| Crystal | Space group | Method | Bulk modulus B_0 [GPa] |
|---|---|---|---|
| Mo3RhPt2 | P4/mmm, #123 | DFT-PBEsol | 302 |
| Be2Zn2SeS3 | Cm, #8 | DFT-PBEsol | 83 |